Simulation summary

A Si dangling bond (backed by two Si and one Ge, a centre of the Pb family) near the interface of SiO<sub>2</sub>/Si<sub>0.75</sub>Ge<sub>0.25</sub>(001) interface with the Si<sub>0.75</sub>Ge<sub>0.25</sub> strained to Si (0.9 Å into the Si0.75Ge0.25 from interface 1, total charge 0, reaction: Si-H + HF → Si-F + H2) was studied in HSE06 (remark: one path at one site in one model; the products have a lower arrangement; not checked against measurements), where its final-state energy E<sub>FS</sub> measured from the neutral passivated site and gas-phase HF at infinite separation equals -0.50 eV.
A Si dangling bond (backed by three Si, a model of the Pb1 centre) near the interface of (001) silicon with a SiO<sub>2</sub> overlayer (0.6 Å into the Si from interface 2, total charge 0, reaction: Si-H + HF → Si-F + H2) was studied in r²SCAN (remark: one path at one site in one model; the products have a lower arrangement; not checked against measurements), where its final-state energy E<sub>FS</sub> measured from the neutral passivated site and gas-phase HF at infinite separation equals -0.57 eV.